At the r²SCAN+rVV10 level, H2 adsorbed on amorphous SiO2 with 4.1 OH per nm², carrying the product of O-H* + Mo(MeCp)(CO)2(NO) → O-Mo(CO)2(NO)* + MeCpH (slab cell with a surface area of 1.45 nm²) (remark: one patch of a glass that a learned potential made; the slab has a lower form) shows a closest H···Mo contact, H of the molecule to Mo of the surface of 2.08 angstrom, a maximum H-H bond elongation in the molecule upon adsorption of 4 % and a total Bader charge of the adsorbed molecule of 0.01 e.

According to r²SCAN+rVV10, H2 adsorbed on amorphous Si3N4 with 4.3 NH2 and 4.3 NH per nm², carrying the product of N-H* + MoCp2H2 → N-MoH2(C5H5)* + CpH (slab cell with a surface area of 1.16 nm²) (remark: includes a rearrangement of the surface; one patch of a glass that a learned potential made; the slab has a lower form) has a closest H···Mo contact, H of the molecule to Mo of the surface of 1.82 angstrom, a maximum H-H bond elongation in the molecule upon adsorption of 19 % and a total Bader charge of the adsorbed molecule of -0.14 e.